Relaxed structures from a DFT study of interstitial H in amorphous In-Sn oxide (In:Sn = 5:1)

They can include metastable forms and reference structures, such as a clean host or a free molecule. Learned potentials proposed many of the starting structures, and made any amorphous part.

A periodic cell (HIn50O95Sn10, charge +1), relaxed in r2SCAN:
156
Lattice="12.6684 0 0 0 12.6684 0 0 0 12.6684" pbc="T T T"
O 3.484 6.743 0.106
Sn 10.126 11.078 0.096
In 7.852 3.926 0.196
O 6.608 5.618 0.232
In 7.575 7.508 0.333
In 3.035 11.674 0.511
O 6.545 12.57 0.61
In 1.572 5.784 0.712
O 9.136 9.324 0.706
O 3.56 9.569 0.658
O 12.207 4.851 0.974
In 4.683 4.999 1.046
O 0.888 1.88 1.231
O 11.656 8.101 1.243
O 6.089 8.814 1.169
In 7.171 10.629 1.274
In 5.325 1.339 1.423
O 9.154 6.557 1.413
O 10.551 1.244 1.6
O 5.94 3.359 1.606
In 0.603 9.573 1.612
O 11.487 10.773 1.62
In 12.418 0.133 1.681
O 2.737 4.396 1.712
O 8.954 11.622 1.722
O 1.665 7.664 1.753
In 10.577 3.312 2.048
In 3.953 7.982 1.986
O 1.513 11.517 1.954
O 8.477 2.921 2.136
O 3.945 0.009 2.201
In 11.286 6.336 2.193
In 1.204 3.406 2.643
In 8.767 0.693 2.748
O 4.882 6.294 2.686
In 10.237 9.372 2.728
O 6.696 1.257 3.256
O 0.482 5.553 3.3
O 8.234 8.779 3.27
O 6.568 11.083 3.277
O 10.198 4.952 3.37
Sn 6.945 3.32 3.45
In 8.649 6.717 3.523
In 2.417 0.068 3.648
O 12.004 2.984 3.649
O 0.278 9.203 3.661
O 0.221 0.183 3.798
O 7.268 5.278 4.001
In 1.2 7.403 3.992
O 10.615 7.552 3.952
O 3.184 8.047 4.055
O 1.971 2.238 4.176
O 10.656 10.722 4.213
O 5.186 3.657 4.331
Sn 6.999 9.631 4.548
In 5.73 12.542 4.549
In 5.091 5.817 4.686
In 0.056 10.924 4.748
O 9.199 0.306 4.788
In 11.791 4.826 4.805
O 5.97 7.993 5.019
O 3.922 0.617 5.115
O 8.156 3.011 5.12
O 2.147 11.115 5.105
In 12.596 1.682 5.272
In 3.621 2.755 5.284
In 3.95 9.071 5.63
O 5.404 10.612 5.62
O 0.103 6.69 5.764
O 3.328 4.972 5.874
O 8.547 7.034 5.907
Sn 9.905 11.262 5.935
In 8.248 4.896 6.027
O 8.066 10.353 6.075
In 10.658 7.503 6.211
O 11.844 12.181 6.239
O 0.304 3.761 6.297
O 6.757 0.405 6.366
Sn 8.716 1.494 6.355
O 10.389 5.09 6.413
O 10.705 2.224 6.554
O 6.235 5.399 6.584
O 10.868 9.588 6.723
O 1.48 1.055 6.795
In 1.504 5.548 6.971
O 4.428 7.411 6.967
In 2.748 11.839 6.965
In 6.665 7.498 7.086
O 4.152 2.613 7.318
O 3.069 9.735 7.388
O 9.385 12.529 7.44
In 6.451 11.138 7.505
O 7.671 2.496 7.798
Sn 11.41 3.76 7.76
In 4.599 4.758 7.777
In 5.764 1.413 7.985
In 12.489 0.268 8.071
O 4.459 12.254 8.074
In 2.063 2.487 8.257
O 1.784 7.189 8.309
O 6.216 9.237 8.318
O 2.58 4.47 8.538
O 10.803 7.412 8.46
O 12.629 5.223 8.593
Sn 3.546 8.167 8.584
O 12.592 2.297 8.72
In 10.951 9.591 8.841
O 7.562 6.846 8.88
O 1.556 11.976 8.948
O 9.999 4.186 9.111
O 9.018 10.208 9.153
O 7.24 12.304 9.168
O 5.769 3.814 9.364
O 4.349 6.343 9.404
Sn 0.029 7.076 9.43
O 11.344 11.776 9.365
Sn 9.254 12.226 9.466
O 0.125 9.079 9.598
In 8.193 3.07 9.731
In 9.423 6.15 9.676
O 9.625 1.521 9.909
O 5.291 1.023 10.036
In 7.573 8.896 9.961
In 3.356 12.542 10.036
O 2.889 2.089 10.126
H 12.337 2.304 10.178
O 3.571 9.055 10.347
In 2.768 5.316 10.475
In 6.149 5.805 10.548
O 8.071 4.86 10.814
O 11.31 6.329 10.947
In 0.229 11.17 10.86
Sn 4.96 2.727 10.97
O 1.312 6.779 11.046
O 8.877 7.637 11.149
O 12.249 2.374 11.199
O 6.212 7.784 11.227
In 6.572 12.412 11.226
O 10.986 9.931 11.335
O 7.007 10.346 11.537
O 4.452 11.534 11.537
O 6.973 2.446 11.563
In 11.854 4.405 11.616
O 4.455 4.563 11.574
O 9.011 12.301 11.555
O 1.43 4.25 11.735
O 1.84 12.606 11.651
In 5.118 9.47 11.833
In 10.398 1.429 11.902
In 2.335 8.384 11.883
In 1.801 2.101 12.039
In 10.596 8.059 12.163
O 1.094 9.935 12.274
O 11.674 12.435 12.268
O 10.01 3.46 12.546
O 3.984 1.906 12.552

A periodic cell (HIn50O95Sn10, charge +1), relaxed in HSE06:
156
Lattice="12.6684 0 0 0 12.6684 0 0 0 12.6684" pbc="T T T"
O 3.471 6.732 0.132
Sn 10.113 11.108 0.13
In 7.861 3.916 0.189
O 6.632 5.598 0.274
In 7.57 7.497 0.332
In 3.002 11.638 0.484
O 3.578 9.549 0.645
O 6.474 12.527 0.562
In 1.591 5.786 0.749
O 9.133 9.363 0.722
O 12.234 4.894 0.975
In 4.7 4.997 1.06
O 0.886 1.896 1.213
O 11.643 8.127 1.241
O 6.112 8.816 1.151
In 7.157 10.636 1.276
In 5.315 1.32 1.403
O 9.167 6.606 1.416
O 5.911 3.33 1.631
In 0.577 9.595 1.607
O 11.469 10.803 1.645
In 12.421 0.16 1.698
O 10.56 1.26 1.665
O 2.749 4.398 1.731
O 1.653 7.696 1.735
O 8.912 11.67 1.709
In 3.919 7.979 1.997
O 1.492 11.524 1.952
O 3.891 0.025 2.128
O 8.474 2.948 2.132
In 10.575 3.32 2.06
In 11.302 6.361 2.186
In 1.227 3.392 2.634
O 4.847 6.299 2.706
In 10.234 9.376 2.743
In 8.803 0.7 2.79
O 6.728 1.239 3.242
O 10.227 4.967 3.341
O 0.49 5.613 3.286
O 8.246 8.771 3.299
O 6.545 11.049 3.282
Sn 6.95 3.3 3.446
In 8.667 6.715 3.506
In 2.442 0.075 3.643
O 12.04 3.023 3.638
O 0.278 9.237 3.658
O 0.236 0.225 3.807
O 7.298 5.266 3.984
In 1.191 7.449 4.004
O 10.617 7.551 3.955
O 3.16 8.118 4.052
O 1.991 2.26 4.181
O 10.653 10.725 4.225
O 5.217 3.664 4.346
Sn 7.006 9.619 4.557
In 5.776 12.529 4.556
In 5.132 5.797 4.686
In 0.055 10.967 4.722
O 9.195 0.303 4.819
In 11.818 4.862 4.779
O 3.984 0.663 5.013
O 5.982 7.986 5.035
O 8.137 2.999 5.143
O 2.126 11.185 5.126
In 12.651 1.734 5.266
In 3.651 2.758 5.274
O 5.419 10.595 5.629
In 3.999 9.034 5.652
O 0.12 6.695 5.76
O 3.347 4.979 5.889
O 8.549 7.021 5.92
Sn 9.916 11.256 5.949
In 8.26 4.899 5.998
O 8.075 10.371 6.053
In 10.649 7.486 6.217
O 0.292 3.778 6.281
O 11.842 12.131 6.266
O 6.758 0.379 6.376
Sn 8.72 1.486 6.38
O 10.403 5.091 6.358
O 10.699 2.223 6.546
O 6.247 5.393 6.584
O 10.827 9.559 6.73
O 1.464 1.074 6.795
In 1.498 5.534 6.969
O 4.457 7.417 7.004
In 2.699 11.78 7.016
In 6.683 7.479 7.104
O 4.151 2.611 7.307
O 3.06 9.689 7.379
In 6.476 11.128 7.496
O 9.389 12.517 7.458
Sn 11.392 3.765 7.729
O 7.642 2.429 7.823
In 4.593 4.749 7.771
In 5.733 1.384 7.965
In 12.476 0.276 8.065
O 4.429 12.251 8.063
In 2.048 2.485 8.255
O 1.748 7.178 8.288
O 6.301 9.235 8.294
O 2.566 4.458 8.539
O 10.799 7.395 8.462
O 12.605 5.211 8.579
Sn 3.5 8.123 8.587
O 12.569 2.304 8.696
In 10.965 9.583 8.821
O 7.561 6.833 8.901
O 1.558 11.988 8.92
O 9.917 4.203 8.994
O 9.062 10.198 9.211
O 7.245 12.257 9.178
O 5.76 3.834 9.367
O 4.327 6.315 9.398
Sn 0.011 7.048 9.432
O 11.359 11.781 9.381
Sn 9.255 12.214 9.486
O 0.085 9.037 9.632
In 8.182 3.068 9.716
In 9.421 6.142 9.685
O 9.603 1.517 9.921
O 5.296 1.033 10.022
In 7.584 8.887 9.964
In 3.338 12.559 10.028
O 2.877 2.077 10.11
H 12.324 2.338 10.159
O 3.57 8.983 10.35
In 2.776 5.29 10.485
In 6.154 5.796 10.528
O 8.077 4.849 10.815
In 0.186 11.187 10.911
Sn 4.986 2.734 10.966
O 11.308 6.312 10.951
O 1.327 6.765 11.02
O 12.237 2.409 11.173
O 8.886 7.638 11.159
O 6.222 7.754 11.229
In 6.515 12.356 11.192
O 11.013 9.965 11.404
O 6.978 10.318 11.505
O 4.407 11.498 11.49
O 6.972 2.473 11.561
O 4.475 4.565 11.581
O 9.023 12.301 11.559
O 1.82 12.612 11.641
In 11.892 4.419 11.651
O 1.452 4.244 11.757
In 5.112 9.434 11.823
In 10.403 1.446 11.883
In 2.319 8.367 11.891
In 1.823 2.099 12.036
In 10.581 8.091 12.171
O 1.129 9.957 12.279
O 11.657 12.474 12.304
O 3.995 1.917 12.521
O 10.033 3.451 12.568

A periodic cell (In50O95Sn10), relaxed in r2SCAN:
155
Lattice="12.6684 0 0 0 12.6684 0 0 0 12.6684" pbc="T T T"
O 3.48 6.728 0.086
Sn 10.126 11.107 0.07
In 7.869 3.896 0.19
O 6.648 5.623 0.199
In 7.593 7.523 0.368
In 3.085 11.741 0.516
O 3.567 9.61 0.623
O 6.518 12.586 0.599
O 9.13 9.342 0.703
In 1.599 5.777 0.834
O 12.221 4.85 0.965
In 4.73 5.017 1.059
O 11.666 8.111 1.203
O 6.084 8.824 1.181
In 7.168 10.652 1.24
O 1.092 1.742 1.286
In 5.34 1.381 1.434
O 9.159 6.587 1.446
O 10.611 1.246 1.601
O 6.004 3.381 1.607
In 0.601 9.606 1.588
O 11.473 10.78 1.607
In 12.438 0.126 1.66
O 1.707 7.734 1.705
O 8.943 11.661 1.674
O 2.811 4.392 1.78
O 1.547 11.513 1.941
In 10.623 3.315 1.996
In 4 8.043 1.971
In 11.271 6.348 2.138
O 8.525 2.889 2.191
O 4.003 0.007 2.251
In 1.3 3.318 2.614
In 8.806 0.718 2.726
O 4.831 6.317 2.697
In 10.24 9.352 2.718
O 0.559 5.645 3.196
O 6.716 1.265 3.27
O 10.257 4.941 3.321
O 8.263 8.717 3.304
O 6.586 11.052 3.255
Sn 7 3.33 3.496
O 12.095 3.003 3.587
In 8.697 6.643 3.612
O 0.236 9.228 3.628
In 2.42 0.062 3.652
O 0.22 0.185 3.791
O 7.217 5.294 3.919
In 1.244 7.477 3.961
O 10.646 7.539 3.957
O 3.19 8.208 3.992
O 2.003 2.21 4.207
O 10.632 10.736 4.189
O 5.199 3.611 4.325
Sn 7.012 9.604 4.532
In 5.71 12.515 4.493
In 11.924 4.866 4.693
In 5.182 5.769 4.676
In 0.033 10.936 4.744
O 9.184 0.311 4.77
O 5.986 7.967 5.036
O 3.929 0.594 5.145
O 2.115 11.125 5.11
O 8.172 3.106 5.203
In 12.616 1.7 5.258
In 3.642 2.742 5.317
In 3.971 9.061 5.646
O 5.424 10.587 5.598
O 0.226 6.735 5.72
O 3.378 4.969 5.885
Sn 9.904 11.271 5.921
O 8.568 6.963 5.981
O 8.081 10.333 6.061
O 0.361 3.787 6.239
O 10.575 5.202 6.248
In 10.705 7.486 6.19
O 11.827 12.191 6.245
O 6.738 0.353 6.319
Sn 8.677 1.492 6.327
In 8.387 4.844 6.403
O 10.678 2.263 6.452
O 6.275 5.371 6.625
O 10.879 9.587 6.696
O 1.473 1.062 6.809
In 1.538 5.557 6.952
O 4.419 7.407 6.983
In 2.696 11.84 6.973
In 6.663 7.481 7.093
O 4.118 2.621 7.357
O 3.053 9.73 7.386
O 9.367 12.549 7.419
In 6.487 11.117 7.477
Sn 11.385 3.797 7.644
O 7.557 2.403 7.776
In 4.602 4.763 7.797
In 5.693 1.34 7.93
In 12.442 0.34 8.084
O 4.423 12.217 8.074
In 1.972 2.546 8.282
O 1.757 7.196 8.29
O 6.221 9.238 8.314
O 9.508 4.34 8.423
O 10.786 7.425 8.452
O 12.517 2.373 8.61
O 2.568 4.512 8.572
O 12.55 5.215 8.585
Sn 3.521 8.165 8.591
In 10.925 9.614 8.818
O 7.525 6.857 8.912
O 1.505 11.985 8.953
O 8.992 10.237 9.123
O 7.221 12.303 9.158
O 11.309 11.803 9.347
O 5.789 3.862 9.397
O 4.353 6.364 9.427
Sn 0.01 7.083 9.41
Sn 9.238 12.271 9.448
In 9.404 6.15 9.647
O 0.097 9.092 9.563
In 8.067 3.069 9.673
O 9.596 1.606 9.854
O 5.268 1.042 10.003
In 7.574 8.915 9.969
In 3.336 12.55 10.021
O 2.862 2.095 10.118
O 3.539 9.052 10.354
In 2.801 5.364 10.537
In 6.179 5.816 10.568
O 8.144 4.83 10.791
In 0.235 11.169 10.822
O 11.276 6.267 10.903
Sn 4.924 2.722 10.974
O 1.281 6.798 11.011
O 8.874 7.638 11.143
O 6.22 7.806 11.248
In 6.559 12.448 11.214
O 10.943 9.939 11.297
O 12.309 2.401 11.391
O 7.01 10.373 11.544
O 4.467 11.553 11.508
O 9.028 12.355 11.521
O 6.94 2.439 11.554
In 11.982 4.391 11.6
O 4.49 4.561 11.601
O 1.853 12.569 11.637
In 10.496 1.483 11.813
O 1.525 4.291 11.814
In 5.107 9.491 11.801
In 2.313 8.371 11.913
In 1.7 2.076 11.978
In 10.599 8.068 12.131
O 1.029 9.895 12.238
O 11.692 12.417 12.24
O 3.98 1.864 12.551
O 9.972 3.467 12.554

A periodic cell (In50O95Sn10), relaxed in HSE06:
155
Lattice="12.6684 0 0 0 12.6684 0 0 0 12.6684" pbc="T T T"
O 3.463 6.698 0.132
Sn 10.104 11.158 0.098
In 7.88 3.872 0.186
O 6.674 5.593 0.217
In 7.583 7.51 0.366
In 3.039 11.698 0.487
O 3.59 9.589 0.616
O 6.442 12.538 0.552
O 9.118 9.394 0.715
In 1.596 5.779 0.921
O 12.209 4.89 0.956
In 4.741 5.01 1.069
O 1.073 1.742 1.243
O 11.638 8.146 1.194
O 6.103 8.818 1.174
In 7.154 10.657 1.243
In 5.327 1.357 1.413
O 9.157 6.635 1.46
O 5.98 3.353 1.624
In 0.565 9.631 1.572
O 11.449 10.816 1.621
In 12.434 0.144 1.687
O 10.642 1.267 1.741
O 1.701 7.79 1.658
O 8.894 11.73 1.652
O 2.82 4.4 1.835
O 1.521 11.516 1.947
In 10.639 3.331 2.003
In 3.994 8.037 1.978
In 11.268 6.382 2.124
O 3.94 0.019 2.17
O 8.528 2.916 2.194
In 1.36 3.243 2.594
O 4.833 6.318 2.71
In 10.226 9.362 2.725
In 8.845 0.74 2.772
O 0.542 5.769 3.148
O 6.74 1.251 3.256
O 10.289 4.957 3.3
O 8.268 8.713 3.329
O 6.56 11.018 3.261
Sn 7.006 3.314 3.489
O 12.171 3.068 3.573
In 8.706 6.644 3.599
O 0.238 9.272 3.621
In 2.459 0.043 3.661
O 0.251 0.23 3.813
O 7.254 5.275 3.934
In 1.239 7.542 3.977
O 10.637 7.549 3.962
O 3.187 8.248 3.996
O 2.045 2.206 4.22
O 10.629 10.745 4.189
O 5.229 3.623 4.334
Sn 7.01 9.587 4.54
In 5.777 12.505 4.513
In 11.965 4.918 4.66
In 5.217 5.755 4.678
In 0.03 10.982 4.718
O 9.164 0.3 4.806
O 4.001 0.625 5.051
O 5.995 7.955 5.054
O 2.1 11.168 5.14
O 8.154 3.079 5.223
In 0.02 1.765 5.251
In 3.689 2.734 5.311
O 5.44 10.566 5.615
O 0.252 6.727 5.706
In 4.007 9.034 5.67
O 3.397 4.97 5.903
Sn 9.91 11.262 5.925
O 8.565 6.947 5.99
O 8.09 10.34 6.036
O 0.358 3.804 6.215
O 10.585 5.194 6.204
In 10.682 7.469 6.189
O 6.738 0.327 6.348
O 11.819 12.124 6.274
Sn 8.692 1.485 6.357
O 10.682 2.254 6.444
In 8.391 4.842 6.363
O 6.277 5.366 6.633
O 10.832 9.553 6.691
O 1.461 1.065 6.814
In 1.544 5.543 6.948
O 4.441 7.42 7.02
In 2.628 11.776 7.038
In 6.671 7.46 7.113
O 4.128 2.617 7.346
O 3.045 9.689 7.389
O 9.365 12.527 7.433
In 6.533 11.097 7.465
Sn 11.377 3.805 7.608
O 7.545 2.349 7.799
In 4.598 4.748 7.8
In 5.668 1.311 7.928
In 12.414 0.346 8.069
O 4.358 12.237 8.08
In 1.96 2.54 8.278
O 1.724 7.194 8.258
O 6.295 9.233 8.296
O 9.501 4.344 8.381
O 10.779 7.407 8.441
O 12.502 2.376 8.567
O 2.556 4.497 8.577
O 12.534 5.212 8.555
Sn 3.477 8.122 8.602
In 10.931 9.606 8.784
O 7.529 6.848 8.931
O 1.473 11.983 8.949
O 9.025 10.218 9.17
O 7.219 12.255 9.162
O 5.787 3.867 9.401
O 4.336 6.333 9.422
Sn 12.665 7.062 9.4
O 11.309 11.809 9.355
Sn 9.231 12.25 9.462
In 9.407 6.144 9.643
O 0.045 9.057 9.591
In 8.066 3.07 9.658
O 9.579 1.593 9.837
O 5.275 1.048 10.003
In 7.579 8.899 9.974
In 3.31 12.568 10.017
O 2.85 2.084 10.101
O 3.53 8.968 10.371
In 2.807 5.345 10.558
In 6.186 5.801 10.56
O 8.16 4.82 10.775
O 11.281 6.271 10.894
In 0.196 11.186 10.852
Sn 4.954 2.727 10.978
O 1.3 6.793 10.968
O 8.884 7.638 11.153
In 6.503 12.386 11.182
O 12.322 2.451 11.347
O 6.225 7.774 11.253
O 10.97 9.997 11.361
O 6.946 2.467 11.547
O 6.974 10.341 11.515
O 4.414 11.515 11.463
O 9.024 12.357 11.51
In 12.023 4.428 11.611
O 4.51 4.563 11.604
O 1.828 12.581 11.626
In 10.52 1.515 11.742
In 5.093 9.457 11.788
O 1.545 4.303 11.859
In 2.291 8.342 11.948
In 1.701 2.082 11.953
In 10.583 8.124 12.126
O 1.075 9.934 12.238
O 11.66 12.478 12.274
O 3.987 1.891 12.526
O 9.977 3.427 12.57

A periodic cell (HIn50O95Sn10, charge +1), relaxed in r2SCAN:
156
Lattice="12.6684 0 0 0 12.6684 0 0 0 12.6684" pbc="T T T"
O 3.477 6.724 0.083
Sn 10.119 11.102 0.077
In 7.888 3.923 0.198
O 6.636 5.623 0.194
In 7.591 7.521 0.368
In 3.069 11.707 0.509
O 3.573 9.596 0.629
O 6.517 12.588 0.599
O 9.131 9.333 0.705
In 1.607 5.783 0.815
O 12.24 4.867 0.985
In 4.724 5.007 1.056
O 0.893 1.873 1.202
O 11.664 8.117 1.207
O 6.085 8.814 1.19
In 7.155 10.649 1.242
In 5.342 1.378 1.441
O 9.16 6.563 1.437
O 10.574 1.244 1.596
O 5.993 3.377 1.613
In 0.6 9.606 1.591
O 11.475 10.789 1.603
In 12.425 0.134 1.661
O 2.794 4.341 1.705
O 1.7 7.728 1.707
O 8.936 11.649 1.677
O 1.534 11.535 1.94
In 10.621 3.307 2.038
In 4.007 8.035 1.977
O 3.974 0.025 2.227
O 8.517 2.915 2.158
In 11.277 6.357 2.152
In 1.277 3.349 2.628
In 8.786 0.703 2.732
O 4.803 6.293 2.704
In 10.235 9.355 2.716
O 0.586 5.613 3.22
O 6.725 1.266 3.275
O 10.268 4.947 3.334
O 8.26 8.714 3.3
O 6.586 11.058 3.259
Sn 7.002 3.334 3.49
O 12.08 3 3.623
In 8.697 6.646 3.609
O 0.242 9.219 3.628
In 2.425 0.052 3.662
O 0.218 0.189 3.781
O 7.224 5.294 3.929
In 1.254 7.468 3.962
O 10.647 7.542 3.958
O 3.193 8.212 3.991
O 2.002 2.208 4.189
O 10.632 10.732 4.187
O 5.21 3.61 4.332
Sn 7.011 9.602 4.53
In 5.719 12.516 4.508
In 11.931 4.867 4.716
In 5.183 5.765 4.679
In 0.031 10.931 4.731
O 9.198 0.314 4.773
O 5.985 7.966 5.038
O 3.932 0.593 5.144
O 2.105 11.132 5.118
O 8.195 3.098 5.19
In 12.603 1.683 5.259
In 3.645 2.742 5.303
In 3.986 9.044 5.649
O 5.426 10.586 5.605
O 0.23 6.724 5.727
O 3.375 4.959 5.883
Sn 9.902 11.267 5.918
O 8.572 6.964 5.981
O 8.084 10.327 6.059
In 10.703 7.494 6.191
O 11.826 12.197 6.224
O 6.749 0.348 6.325
Sn 8.685 1.49 6.331
O 0.363 3.772 6.287
O 10.574 5.198 6.259
In 8.382 4.843 6.384
O 10.696 2.25 6.492
O 6.278 5.368 6.622
O 10.888 9.594 6.7
O 1.46 1.061 6.816
In 1.548 5.554 6.955
O 4.418 7.388 6.988
In 2.713 11.817 6.976
In 6.668 7.476 7.095
O 4.132 2.618 7.348
O 3.055 9.712 7.383
O 9.375 12.545 7.421
In 6.498 11.109 7.477
Sn 11.378 3.808 7.653
O 7.567 2.404 7.777
In 4.61 4.766 7.795
In 5.704 1.335 7.933
In 12.46 0.291 8.06
O 4.422 12.223 8.083
In 2.016 2.531 8.252
O 1.754 7.173 8.317
O 6.226 9.231 8.314
O 9.512 4.339 8.437
O 10.793 7.417 8.449
O 2.569 4.5 8.564
O 12.54 5.181 8.644
Sn 3.521 8.153 8.595
O 12.516 2.338 8.681
In 10.932 9.607 8.821
O 7.517 6.845 8.917
O 1.511 11.972 8.961
O 9.003 10.235 9.136
O 7.224 12.296 9.159
O 5.813 3.873 9.399
O 4.348 6.355 9.43
Sn 0.005 7.072 9.426
O 11.316 11.805 9.353
Sn 9.24 12.269 9.448
In 9.399 6.16 9.645
O 0.095 9.079 9.587
In 8.077 3.082 9.671
O 9.601 1.606 9.876
O 5.281 1.049 10.011
In 7.572 8.918 9.971
In 3.337 12.556 10.025
O 2.866 2.093 10.107
H 12.323 2.349 10.131
O 3.534 9.043 10.355
In 2.784 5.353 10.525
In 6.181 5.821 10.568
O 8.168 4.832 10.814
In 0.23 11.178 10.835
O 11.261 6.287 10.916
Sn 4.965 2.735 10.973
O 1.267 6.78 11.045
O 8.871 7.649 11.139
O 12.256 2.406 11.159
O 6.221 7.806 11.249
In 6.552 12.434 11.214
O 10.966 9.95 11.317
O 4.455 11.547 11.506
O 9.013 12.345 11.527
O 6.967 2.455 11.566
In 11.945 4.433 11.648
O 4.468 4.557 11.593
O 7.003 10.368 11.553
O 1.847 12.61 11.653
O 1.47 4.257 11.774
In 5.101 9.482 11.8
In 10.407 1.46 11.867
In 2.307 8.37 11.913
In 1.817 2.104 12.023
In 10.591 8.074 12.137
O 11.671 12.454 12.239
O 1.076 9.942 12.252
O 3.994 1.884 12.545
O 10.05 3.469 12.554

A periodic cell (HIn50O95Sn10, charge +1), relaxed in HSE06:
156
Lattice="12.6684 0 0 0 12.6684 0 0 0 12.6684" pbc="T T T"
O 3.458 6.702 0.128
Sn 10.111 11.139 0.101
In 7.904 3.912 0.19
O 6.659 5.599 0.208
In 7.585 7.511 0.363
In 3.034 11.669 0.492
O 3.587 9.572 0.623
O 6.453 12.546 0.557
O 9.13 9.377 0.709
In 1.611 5.782 0.886
O 12.241 4.907 0.975
In 4.737 5 1.065
O 0.898 1.88 1.185
O 11.644 8.144 1.197
O 6.103 8.812 1.177
In 7.148 10.652 1.237
In 5.338 1.356 1.427
O 9.161 6.605 1.443
O 5.975 3.352 1.635
In 0.575 9.625 1.575
O 11.463 10.818 1.612
In 12.433 0.153 1.67
O 10.598 1.259 1.679
O 1.694 7.768 1.684
O 8.901 11.697 1.666
O 2.804 4.35 1.754
O 1.512 11.533 1.948
In 10.631 3.319 2.045
In 3.994 8.027 1.986
O 3.917 0.043 2.15
In 11.286 6.387 2.141
O 8.523 2.94 2.162
In 1.314 3.303 2.624
O 4.821 6.3 2.709
In 10.228 9.366 2.717
In 8.827 0.716 2.769
O 0.578 5.701 3.186
O 6.757 1.249 3.263
O 10.297 4.965 3.307
O 8.269 8.709 3.306
O 6.548 11.017 3.255
Sn 7.011 3.317 3.485
O 12.126 3.046 3.613
In 8.712 6.647 3.582
O 0.26 9.257 3.621
In 2.464 0.061 3.668
O 0.25 0.238 3.791
O 7.279 5.271 3.961
In 1.255 7.517 3.977
O 10.643 7.553 3.957
O 3.197 8.243 4.008
O 2.026 2.228 4.219
O 10.65 10.745 4.175
O 5.242 3.637 4.337
Sn 7.007 9.575 4.519
In 5.779 12.496 4.524
In 11.958 4.91 4.688
In 5.222 5.765 4.678
In 0.047 10.98 4.691
O 9.184 0.307 4.805
O 4.015 0.656 5.022
O 5.998 7.946 5.046
O 8.175 3.066 5.215
O 2.099 11.194 5.151
In 0 1.739 5.259
In 3.693 2.752 5.294
O 5.469 10.56 5.633
O 0.245 6.715 5.713
In 4.023 9.037 5.679
O 3.395 4.971 5.901
Sn 9.936 11.266 5.909
O 8.572 6.961 5.99
O 8.13 10.319 5.994
O 10.573 5.187 6.216
In 10.683 7.482 6.189
O 11.83 12.148 6.244
O 0.345 3.782 6.261
In 8.38 4.851 6.324
O 6.745 0.306 6.354
Sn 8.691 1.479 6.366
O 10.697 2.223 6.51
O 6.28 5.368 6.629
O 10.853 9.566 6.696
O 1.427 1.059 6.84
In 1.543 5.532 6.949
O 4.452 7.424 7.027
In 6.681 7.458 7.114
In 2.585 11.737 7.076
O 4.142 2.62 7.337
O 3.022 9.668 7.388
In 6.674 11.071 7.441
O 9.349 12.503 7.43
Sn 11.363 3.815 7.623
O 7.54 2.326 7.808
In 4.606 4.749 7.797
In 5.657 1.277 7.93
In 12.398 0.324 8.062
O 4.26 12.299 8.116
In 2.018 2.515 8.253
O 1.717 7.166 8.277
O 6.33 9.236 8.282
O 9.498 4.338 8.396
O 10.778 7.402 8.439
O 2.552 4.481 8.563
O 12.519 5.186 8.603
Sn 3.468 8.107 8.604
O 12.502 2.36 8.664
In 10.929 9.601 8.792
O 7.515 6.833 8.939
O 1.421 11.963 8.997
O 9.019 10.22 9.168
O 7.217 12.245 9.164
O 5.814 3.886 9.407
O 4.321 6.321 9.42
Sn 12.657 7.052 9.412
O 11.289 11.811 9.355
Sn 9.23 12.253 9.471
In 9.399 6.15 9.639
O 0.043 9.043 9.601
In 8.071 3.082 9.652
O 9.578 1.592 9.871
O 5.297 1.058 10.02
In 7.577 8.898 9.981
In 3.297 12.582 10.039
O 2.855 2.09 10.103
H 12.315 2.396 10.111
O 3.529 8.967 10.364
In 2.783 5.322 10.536
In 6.185 5.809 10.557
O 8.184 4.821 10.799
In 0.201 11.192 10.848
O 11.266 6.285 10.907
Sn 5.003 2.744 10.98
O 1.289 6.773 10.995
O 12.242 2.453 11.132
O 8.88 7.645 11.149
In 6.487 12.371 11.185
O 6.221 7.777 11.25
O 10.984 9.995 11.362
O 6.972 10.337 11.53
O 4.407 11.509 11.471
O 9.016 12.347 11.53
O 6.978 2.488 11.567
O 4.482 4.56 11.597
In 11.967 4.455 11.66
O 1.837 12.631 11.666
In 10.415 1.479 11.83
O 1.483 4.258 11.808
In 5.088 9.448 11.792
In 2.289 8.344 11.934
In 1.844 2.114 12.025
In 10.582 8.118 12.128
O 1.105 9.962 12.243
O 11.655 12.497 12.261
O 4.011 1.916 12.528
O 10.061 3.449 12.573
